{"formula": "Nb₃Cu₂Pb₂", "sg": "P4/mmm, #123", "xc": "DFT (r2SCAN)", "net magnetic moment μ [Bohr magnetons per atom]": 0.00}
{"formula": "LiZn₅V₅O₁₇(SO₄)", "sg": "P1, #1", "xc": "r2SCANh", "net magnetic moment μ [Bohr magnetons per atom]": 0.00}